Crystal & System & Theory & Remark & Energy relative to the polar o-phase (Pca2_1) film [meV per formula unit] \\
\hline
tetragonal (P42/nmc) ZrO2 & clamped to the polar phase's (111) plane at -1% biaxial strain, in its own lowest orientation & PBEsol & the same calculation in r2SCAN+rVV10 missed its lab check & 21.8 \\
tetragonal (P42/nmc) Hf0.5Zr0.5O2 doped with 6.25 at.% Ce (cation basis) & epitaxially strained to the (111) plane of the polar phase at -2% biaxial strain, in its own lowest-energy orientation, single Hf15Zr15Ce2O64 SQS & r2SCAN+rVV10 & this method missed its lab check; the tetragonal cell is distorted, and is tetragonal only on average & 14.9 \\
monoclinic HfO2, space group P21/c, with Si substituted on 6.25% of the cation sublattice & epitaxially strained to the (111) plane of the polar phase at -1% biaxial strain, in its own lowest-energy orientation, single Hf30Si2O64 SQS & LDA & not checked against measurements; the monoclinic phase is strongly distorted & 0.5 \\
Ti:ZrO2 in the antipolar Pbca phase, 6.25 cation% Ti & epitaxially strained to the (001) plane of the polar phase at -1% biaxial strain, in its own lowest-energy orientation, single Zr30Ti2O64 SQS & PBEsol & not checked against measurements & -13.9 \\
tetragonal (P42/nmc) HfO2 with Al on 6.25% of the cation sites and compensating vacancies on 1.56% of the O sites & clamped to the polar phase's (111) plane at -2% biaxial strain, in its own lowest orientation, one quasi-random Hf30Al2O63 cell & r2SCAN+rVV10 & this method missed its lab check; the polar phase is strongly distorted; the tetragonal cell is distorted, and is tetragonal only on average & 2.1 \\
tetragonal (P42/nmc) Hf0.5Zr0.5O2 with Y on 6.25% of the cation sites and compensating vacancies on 1.56% of the O sites & clamped to the polar phase's (001) plane at 0% biaxial strain, in its own lowest orientation, one quasi-random Hf15Zr15Y2O63 cell & PBEsol & the same calculation in r2SCAN+rVV10 missed its lab check; the tetragonal cell is distorted, and is tetragonal only on average & 26.7 \\
monoclinic (P21/c) HfO2 with Ti on 6.25% of the cation sites & clamped to the polar phase's (111) plane at +3% biaxial strain, in its own lowest orientation, one quasi-random Hf30Ti2O64 cell & HSE06 on r2SCAN+rVV10 geometries & not checked against measurements & -32.5 \\
aluminum-doped Hf0.5Zr0.5O2, antipolar orthorhombic phase (Pbca), 6.25% of cation sites doped, 1.56% of oxygen sites vacant as compensation & epitaxially strained to the (001) plane of the polar phase at -1% biaxial strain, in its own lowest-energy orientation, single Hf15Zr15Al2O63 SQS & HSE06 on r2SCAN+rVV10 geometries & not checked against measurements & -0.7 \\